Simulation summary

* Cs4I3Cl (P4/mmm): DFT-HSE06 computed Eg 4.93 eV
* rhombohedral K4NbS2F3 (R3m, rhombohedral): HSE06+D3 formation energy from the elements -2.31 eV per atom
* trigonal EuYbPCl (P-3m1, trigonal): DFT-r2SCAN bulk modulus B0 38 GPa
* TlCaHfF7 (Cmcm): DFT-HSE06 net spin moment 0.00 μ_B/atom